Simulation summary

Compound, Case, Theory, Remark, "Mean ICOHP per H-Au bond, added H with 2 Au neighbors [eV]", ICOBI_avg (H–Au) for added H with 2 H–Au bonds
Au(100) + 11.9 H/nm² (adsorbed on the bare surface), cell area 1.34 nm², r2SCAN+rVV10, from a provisional projection, -2.04, 0.29